formula	space group	system	theory	result
Ga6InN7	R-3m	-	PET-OMat-S (machine-learned potential)	softest optical mode frequency at q = 0 (negative if unstable) 64.36 1/cm
InGaAl2O6	R3	-	PBE0@PBE	theoretical min. direct gap 5.535 eV
ordered Ta0.5Nb0.5N	P-6m2	-	LDA	volume per atom 10.5 Å3/atom
AlB2N2P	Cm	-	LDA	volume per atom 12.9 Å3/atom
O1-NiO2	P-3m1	(0001) in-plane biaxial strain of +0.75%	HSE06	theoretical min. direct gap 2.457 eV
ordered BeSe0.75S0.25	P-43m	(111) in-plane biaxial strain of -1%	PBE	softest optical mode frequency at q = 0 (negative if unstable) 142.5 1/cm; direction-averaged optical dielectric constant 5.858
ordered Hg0.5Cd0.5Se	P3m1	-	r²SCAN0	theoretical electronic band gap 1.38 eV
ordered In0.75Ga0.25N	Pm	(001) in-plane biaxial strain of -0.75%	LDA	volume per atom 13.8 Å3/atom